Simulation summary

Q: What does r2SCAN molecular dynamics give for the recoil ejection of Mo from the surface of clean Mo(100) surface after addition of 1.3 N/nm² (0 K, 0.79 nm² cell, one trajectory: Mo kicked outward along the normal with 6.792 eV, 9 Mo-Mo and 1 Mo-N bonds to the surface, 0.60 Å below the topmost atom)?
A: The surface-normal KE of Mo (t = 15.27 fs) is 5.82 eV, the surface-normal KE of Mo (t = 31.71 fs) is 4.58 eV, the surface-normal KE of Mo (t = 48.55 fs) is 3.42 eV, the surface-normal KE of Mo (t = 68.2 fs) is 2.36 eV, the surface-normal KE of Mo (t = 93.46 fs) is 1.48 eV and the surface-normal KE of Mo (t = 127.15 fs) is 0.87 eV.